First-principles data

1. Zn2SnO4 (P4122), Ti on Zn's site, on the 4a site with 6 O neighbours at a mean 2.13 Å: r2SCAN distance between Ti and its nearest neighbor O in the +2 charge state 1.89 Å, Δr(Ti) from the lattice site, q = +2 0.05 Å, distance between Ti and its nearest neighbor O in the +1 charge state 2.01 Å, Δr(Ti) from the lattice site, q = +1 0.03 Å
2. ceria (CeO2), Ti at the Ce position (Ti_{Ce}): DD-RSH-CAM (remark: this charge state isn't settled) distance between Ti and its nearest neighbor O in the +4 charge state 1.89 Å, Δr(Ti) from the lattice site, q = +4 0.76 Å